Relaxed structures from a DFT study of Hf on Si's site near the interface of orthorhombic Hf0.5Zr0.5O2(100) on amorphous SiO2

They can include metastable forms and reference structures, such as a clean host or a free molecule. Learned potentials proposed many of the starting structures, and made any amorphous part.

A periodic cell (Hf51O348Si73Zr50, charge +1, net moment 1 μB), relaxed in HSE06:
522
Lattice="11.3553 11.343 0 -11.2586 11.343 0 0 0 25.8547" pbc="T T T"
O -1.584 19.344 0.044
O -1.385 7.675 0.082
O 4.595 7.735 0.1
O 2.95 17.36 0.143
O -0.02 21.574 0.061
O 2.83 5.903 0.167
O 0.96 6.889 0.225
O -6.268 7.649 0.239
O -3.915 8.831 0.19
O -0.016 10.088 0.177
O -4.48 12.416 0.174
O 6.795 12.377 0.197
O 7.109 8.737 0.344
O -1.895 13.221 0.28
O 9.354 13.241 0.288
O 0.404 18.146 0.318
O -8.817 10.937 0.359
O 4.955 15.492 0.423
O -6.345 15.581 0.418
O 2.609 11.062 0.531
Zr 2.426 13.158 0.91
Zr -2.272 4.102 1.008
Hf 1.087 4.951 1.026
Hf -7.707 9.304 1.044
Zr -8.847 13.17 0.961
Zr -2.122 15.466 0.954
Hf 1.155 16.332 0.967
Zr 0.045 19.929 1.235
Zr 4.623 5.919 1.345
Zr 0.125 8.452 1.337
Hf 3.64 9.533 1.332
Zr -4.432 10.699 1.279
Zr 6.866 10.676 1.307
Hf -5.339 14.172 1.341
Zr 4.698 17.2 1.298
Hf -3.109 7.377 1.426
Hf -0.697 11.859 1.359
Hf 10.524 11.94 1.425
Hf 5.915 14.109 1.377
Hf -3.021 18.734 1.428
O -2.481 10.72 1.738
O 8.812 10.722 1.715
O -0.441 3.663 1.812
O -7.01 13.024 1.786
O 4.277 12.953 1.839
O -4.718 6.217 1.922
O -0.34 15.093 1.857
O -4.707 17.613 1.873
O 1.935 19.838 1.878
O 2 8.514 1.983
O -5.969 10.114 2.398
O -3.582 14.697 2.423
O 7.721 14.676 2.442
O 0.929 1.098 2.452
O 1.975 3.438 2.451
O -2.415 5.611 2.536
O 5.354 10.121 2.477
O 0.994 12.415 2.491
O 2.046 14.751 2.469
O -7.138 7.925 2.644
O -1.443 7.946 2.57
O 3.24 16.938 2.639
O -2.394 16.972 2.604
O -1.346 19.281 2.592
O 3.148 5.62 2.667
O 4.257 7.9 2.721
O -0.235 10.188 2.723
O -4.767 12.389 2.722
O -0.224 21.587 2.7
O 0.626 6.279 2.807
O 6.545 12.369 2.76
O -3.833 8.693 2.921
O 0.755 17.542 2.933
O 7.511 8.722 2.993
O -8.273 10.789 3.023
O -5.979 15.444 2.993
O 5.333 15.387 3.018
O -1.526 1.612 3.101
O 3.069 10.709 3.106
O -1.447 12.961 3.071
Zr 0.23 2.835 3.625
Zr -6.637 11.881 3.608
Zr 0.29 14.175 3.611
Zr 2.478 18.688 3.611
Zr -4.28 5.12 3.684
Zr 2.509 7.369 3.701
Zr -2.023 9.715 3.71
Zr 4.692 11.908 3.689
Zr -4.2 16.468 3.668
Zr 9.291 9.702 3.752
Hf 3.43 4.086 4.028
Hf -1.019 6.325 4.025
Hf -5.659 8.613 3.959
Hf 5.716 8.6 4.034
Hf -10.028 10.888 3.981
Hf 1.255 10.9 4.022
Hf -3.271 13.161 3.992
Hf 8.009 13.156 4.041
Hf 3.45 15.431 4.016
Hf -0.948 17.649 4.033
O -0.958 4.268 4.495
O -5.477 6.55 4.479
O 5.869 6.55 4.519
O 1.276 8.799 4.527
O -3.201 11.112 4.508
O 8.112 11.113 4.547
O -7.738 13.358 4.457
O 3.565 13.351 4.499
O -0.904 15.597 4.523
O 1.317 20.153 4.502
O 0.519 1.287 5.015
O -6.234 10.363 5.018
O -3.944 14.912 5.045
O 2.769 5.82 5.129
O -1.727 8.109 5.056
O 5.086 10.352 5.072
O 0.567 12.635 5.055
O 7.356 14.905 5.067
O 2.806 17.174 5.109
O -1.676 19.448 5.074
O 1.682 3.56 5.228
O -2.834 5.838 5.2
O 1.734 14.902 5.248
O -2.769 17.175 5.239
O -7.352 8.096 5.252
O 3.96 8.082 5.29
O -0.57 10.387 5.277
O -5.055 12.649 5.324
O 6.235 12.647 5.34
O -0.526 21.728 5.281
O -4.329 8.838 5.645
O 0.208 6.538 5.678
O 6.997 8.839 5.71
O -8.819 11.107 5.71
O 2.489 11.107 5.737
O -2.072 13.376 5.741
O 9.245 13.388 5.75
O -6.559 15.619 5.707
O 4.743 15.625 5.708
O 0.247 17.889 5.719
Zr -2.2 4.096 6.305
Zr 4.594 6.341 6.32
Zr 0.08 8.639 6.283
Zr -4.444 10.905 6.275
Zr 6.863 10.907 6.323
Zr -8.942 13.153 6.283
Zr 2.356 13.162 6.31
Zr -2.14 15.428 6.303
Zr 4.62 17.702 6.283
Zr 0.138 19.983 6.281
Hf -3.19 7.446 6.591
Hf -7.647 9.695 6.609
Hf 3.656 9.699 6.643
Hf -0.889 11.988 6.625
Hf 10.423 11.983 6.619
Hf -3.113 18.77 6.619
Hf 1.366 5.141 6.664
Hf -5.387 14.228 6.66
Hf 5.894 14.244 6.676
Hf 1.414 16.488 6.662
O -4.879 6.254 7.102
O 1.927 8.583 7.143
O -4.82 17.599 7.131
O 1.98 19.931 7.135
O -0.362 4.003 7.159
O -2.626 10.851 7.169
O 8.688 10.861 7.193
O -7.119 13.111 7.182
O 4.186 13.107 7.209
O -0.309 15.341 7.18
O 0.832 1.151 7.578
O -1.411 7.966 7.634
O -5.89 10.254 7.64
O 0.88 12.487 7.613
O 3.147 5.675 7.694
O 5.417 10.25 7.679
O -3.626 14.794 7.714
O 7.676 14.794 7.712
O 3.195 17.021 7.686
O -1.348 19.312 7.653
O -2.533 5.706 7.828
O -0.272 10.23 7.833
O -0.216 21.575 7.827
O 1.989 3.413 7.932
O -7.031 7.999 7.857
O 4.277 7.995 7.881
O 2.037 14.752 7.949
O -2.474 17.045 7.857
O -4.732 12.525 7.973
O 6.576 12.517 7.982
O 0.757 6.295 8.323
O -3.784 8.586 8.308
O 7.536 8.587 8.339
O 0.813 17.63 8.341
O -1.527 1.779 8.415
O -8.225 10.844 8.361
O 3.077 10.839 8.386
O -1.481 13.122 8.415
O -6.007 15.327 8.409
O 5.293 15.325 8.418
Zr 0.185 2.897 8.947
Zr -4.367 5.24 8.91
Zr 2.505 7.448 8.89
Zr 9.238 9.748 8.895
Zr -2.085 9.753 8.887
Zr -4.307 16.573 8.927
Zr 2.558 18.789 8.882
Zr -6.505 11.999 8.956
Zr 4.802 11.998 8.982
Zr 0.231 14.24 8.963
Hf -10.071 10.829 9.144
Hf -1.096 6.434 9.177
Hf 1.223 10.837 9.159
Hf -1.035 17.774 9.197
Hf -5.6 8.724 9.283
Hf 5.716 8.718 9.305
Hf 3.434 4.048 9.351
Hf -3.319 13.283 9.354
Hf 7.99 13.286 9.353
Hf 3.474 15.396 9.363
O -5.602 6.63 9.673
O 5.717 6.626 9.69
O 1.219 8.785 9.657
O 1.267 20.121 9.652
O -0.989 4.373 9.814
O -0.925 15.714 9.844
O -3.002 11.295 9.959
O 8.323 11.297 9.985
O -7.707 13.328 9.99
O 3.596 13.329 10.011
O 0.667 1.232 10.075
O 0.686 12.573 10.117
O -1.699 8.173 10.225
O -6.126 10.49 10.233
O -1.646 19.515 10.238
O 2.738 5.841 10.25
O 5.171 10.482 10.26
O 2.782 17.187 10.255
O -2.89 5.993 10.391
O -0.587 10.392 10.367
O -3.941 15.062 10.412
O 7.356 15.066 10.396
O -2.831 17.327 10.411
O -0.529 21.738 10.36
O -7.409 8.224 10.535
O 3.9 8.214 10.549
O 1.616 3.556 10.619
O -5.052 12.815 10.63
O 6.253 12.81 10.626
O 1.664 14.899 10.639
O -4.271 8.982 10.924
O 0.013 6.572 11.001
O 7.032 8.979 10.95
O -6.582 15.668 11.039
O 4.72 15.679 11.044
O 0.068 17.912 11.022
O -2.143 2.233 11.136
O -9.035 10.857 11.108
O 2.271 10.862 11.124
O -2.083 13.57 11.137
Zr 4.462 6.419 11.448
Zr 0.131 8.68 11.449
Zr 4.501 17.777 11.442
Zr 0.185 20.028 11.448
Zr -2.268 4.3 11.486
Zr -9.075 12.901 11.505
Zr 2.227 12.907 11.527
Zr -2.207 15.633 11.507
Zr -4.563 10.983 11.68
Zr 6.736 10.98 11.696
Hf -1.258 11.774 11.672
Hf 10.016 11.763 11.658
Hf 1.233 5.279 11.841
Hf -3.07 7.585 11.83
Hf -3.018 18.916 11.842
Hf 1.279 16.618 11.871
O -4.924 6.433 12.137
Hf -5.35 14.404 12.111
Hf 5.946 14.405 12.101
O 6.388 6.399 12.154
O 1.822 8.253 12.282
Hf -7.959 9.532 12.334
Hf 3.353 9.516 12.321
O 1.873 19.61 12.291
O -0.443 4.008 12.49
O 0.271 1.493 12.557
O -2.846 11.146 12.582
O 8.449 11.146 12.605
O 0.328 12.843 12.614
O -0.398 15.34 12.555
O 3.009 5.819 12.823
O 3.054 17.189 12.831
O -1.418 8.213 12.883
O -0.334 10.35 12.949
O -1.359 19.542 12.881
O -0.297 21.69 12.933
O -2.538 5.829 12.981
O -7.796 12.321 12.96
O 3.505 12.344 12.981
O -2.478 17.166 12.994
O -6.129 10.408 13.082
O 5.165 10.412 13.091
O -5.181 12.628 13.134
O 6.117 12.63 13.131
O -6.696 7.783 13.168
O 4.621 7.76 13.175
O -3.806 15.175 13.227
O 7.483 15.186 13.203
O 1.877 3.27 13.267
O 1.943 14.64 13.285
Si 0.263 2.87 13.377
Si 0.336 14.217 13.443
O -4.016 8.329 13.518
O 7.293 8.305 13.53
Si -5.204 7.289 13.554
Si 6.11 7.26 13.569
O -6.747 14.758 13.553
O 4.576 14.781 13.561
O 0.801 5.853 13.758
Si -6.469 11.86 13.783
Si 4.832 11.866 13.79
O 0.857 17.213 13.785
Si -0.965 9.301 14.026
Si -0.921 20.642 14.016
Si -3.524 5.187 14.123
Si -3.446 16.519 14.147
O -8.601 9.882 14.196
O 2.709 9.86 14.183
Si 2.276 6.117 14.312
Si 2.332 17.496 14.329
Si 3.151 3.499 14.375
Si 3.22 14.879 14.388
O -4.843 6.062 14.587
O -4.772 17.385 14.611
O -0.349 2.638 14.801
O 0.311 8.727 14.813
O 0.354 20.089 14.82
O -0.176 13.975 14.905
O -2.081 9.64 15.147
O 9.2 9.615 15.115
O 2.882 4.877 15.163
O 2.537 7.432 15.181
Si 1.88 8.917 15.179
O 2.961 16.262 15.171
O 2.578 18.812 15.207
Si 1.917 20.298 15.201
O -6.507 12.008 15.409
O 4.805 12.023 15.414
O -2.675 4.993 15.475
O -8.405 13.681 15.464
O 2.929 13.729 15.49
O -2.568 16.342 15.485
O -10.937 11.618 15.954
Si -0.277 1.752 16.148
O 0.438 11.615 16.11
Si -0.184 13.088 16.254
O -1.835 7.364 16.404
Si -7.172 13.164 16.367
Si 4.166 13.189 16.374
O -6.214 14.478 16.52
O 5.152 14.484 16.532
O -1.776 18.71 16.459
Si -2.09 8.953 16.631
O -1.746 12.912 16.618
O 9.545 12.924 16.612
Si -2.071 20.304 16.61
Si -1.932 5.782 16.688
O 1.806 9.496 16.706
Si -1.865 17.121 16.732
O 1.808 20.916 16.717
O -0.524 5.03 16.948
O -0.474 16.356 17.067
O 0.557 2.652 17.197
Si 0.585 10.421 17.219
Si 0.556 21.849 17.15
O -3.784 14.392 17.315
O -3.505 9.174 17.439
O 7.755 9.208 17.374
O -0.828 9.619 17.422
O 0.579 13.971 17.37
O 7.571 14.423 17.395
O -0.838 21.03 17.39
Si -5.241 14.916 17.731
Si 6.099 14.931 17.764
O -7.603 12.752 17.881
O 3.719 12.769 17.878
Si -2.576 13.505 17.867
Si 8.793 13.531 17.899
Si -0.181 3.842 18
O -2.66 5.59 18.102
Si -0.204 15.161 18.144
O -5.194 16.496 18.094
O 6.153 16.515 18.126
O -2.653 16.908 18.109
O -10.543 11.383 18.494
O 0.955 11.116 18.632
O -1.488 3.132 18.677
O -3.184 12.277 18.703
O -1.557 14.445 18.712
Si 7.057 8.959 18.842
O 8.22 12.309 18.761
Si -4.235 8.925 18.896
Si -3.966 5.821 18.988
O -5.728 14.116 19.047
Si -3.974 17.17 18.958
O 0.797 4.414 19.123
O 5.587 14.122 19.061
O 7.234 7.405 19.165
O -5.852 9.052 19.172
O 5.455 9.181 19.176
O -3.989 7.39 19.287
Si -7.031 13.215 19.348
Si 4.276 13.228 19.348
O 0.67 15.679 19.369
O 1.286 18.245 19.681
O 1.323 6.981 19.752
O 7.837 9.932 19.87
O -3.557 9.967 19.928
O -1.241 11.145 20.043
Si -2.806 11.39 19.992
Si 8.516 11.381 20.04
O 0.642 20.734 20.008
Si 0.366 22.304 19.991
Si 0.324 10.903 20.104
O -6.577 11.903 20.146
O 4.717 11.92 20.158
Si 1.14 5.457 20.264
O 10.082 11.23 20.259
O -3.849 5.059 20.399
O -8.221 8.681 20.405
O -7.981 14.035 20.393
O 3.318 14.046 20.382
O -3.861 16.452 20.392
Si 1.191 16.789 20.382
O 0.591 9.376 20.508
Si 1.586 19.577 20.55
O 3.147 8.687 20.597
Si -6.621 8.783 20.596
Si 4.765 8.877 20.631
Si 1.621 8.199 20.779
O 2.676 16.476 20.9
O 2.511 5.078 20.994
O -10.199 11.764 21.131
O 0.94 11.889 21.201
O 5.12 15.707 21.246
O -6.243 15.779 21.228
O -6.089 7.449 21.348
O 5.449 7.567 21.279
O 7.946 12.146 21.317
O -3.201 12.234 21.287
O -0.037 5.494 21.396
Si 3.594 15.28 21.429
Si 3.521 3.924 21.453
O -6.273 9.936 21.682
O 5.082 10.02 21.738
Si -6.565 11.51 21.718
Si 4.689 11.577 21.743
Si -4.715 15.982 21.674
Si 6.637 15.957 21.68
O 0.238 16.883 21.692
O 1.075 19.323 22.071
O -4.085 14.603 22.203
O 7.302 14.601 22.234
O 1.186 7.681 22.307
O -7.964 11.801 22.418
O 3.249 11.794 22.373
Si -3.997 13.015 22.418
Si 7.248 13.011 22.446
O -5.465 12.362 22.534
Si -9.544 11.989 22.574
Si 1.675 12.017 22.625
O 5.727 12.494 22.577
Si 0.266 6.329 22.737
O -4.763 5.774 22.814
Si 5.532 7.075 22.817
O -4.742 17.129 22.826
Si 0.501 18.005 22.835
Si -5.802 7.02 22.882
O 3.346 3.663 23.048
O 3.357 15.054 23.019
O 1.373 2.115 23.173
O 1.404 13.49 23.225
O 4.04 6.824 23.346
O -1.156 6.59 23.511
O -5.084 8.215 23.733
O -10.053 10.904 23.678
O 1.216 10.891 23.681
O 4.19 18.017 23.66
O -0.848 18.143 23.708
O 1.304 5.729 23.772
O 6.153 8.222 23.81
O 8.102 12.747 23.803
O -3.151 12.796 23.783
O 1.689 17.626 23.844
Si 2.541 14.217 24.145
Si 2.463 2.864 24.152
Hf 2.499 7.191 24.494
Si 2.921 18.3 24.653
O -7.956 13.126 24.994
O 3.414 13.161 24.977
Si -1.512 6.315 25.062
Si -5.339 8.665 25.245
O 2.193 9.084 25.158
O 2.807 19.829 25.16
Si 5.758 8.68 25.287
Si 1.381 10.674 25.291
Si -10.141 11.076 25.265
Si 7.965 13.228 25.308
Si -3.283 13.25 25.299
Si -1.061 17.806 25.292
O 1.788 3.549 25.527
O 1.87 14.92 25.508
O -0.565 16.166 25.545
O -5.999 10.089 25.649
O -0.695 5.048 25.702
O -2.967 5.865 25.68
O 5.199 10.14 25.718
O -3.789 14.748 25.661
O 7.466 14.72 25.675
O 0.591 1.191 25.783
O 0.738 12.309 25.789
O -2.604 17.246 25.851
